Simulation summary

compound; space group; system; method; remark; quadrupole coupling eQVzz/h of ⁶⁹Ga [MHz]
wurtzite GaN; P63mc; Ca on Ga's site next to Sn on Ga's site, charge +1, spin 1/2, about C1 symmetry, nucleus: Ga with 4 N at 1.93 to 1.95 Å, 4.65 Å from the atom with the most spin; PBEsol on HSE06 geometries; the sign means little, as η is near 1; 2.91